Simulation summary

## lanthanum silver sulfide La5AgS8 (#82), under biaxial strain of +1.6% in the (100) plane, other dimensions fixed
r2SCAN0 results
calculated smallest direct gap: 3.762 eV

## potassium silver oxide KAgO2 (#47), (001) in-plane biaxial strain of -2%
HSE06 results
calculated smallest direct gap: 2.963 eV
orientationally averaged effective hole mass (harmonic average): 1.662 m₀
energy difference ΔE with respect to the unstrained lattice: 6.076 meV/atom
mean in-plane stress (negative in compression): -2.966 GPa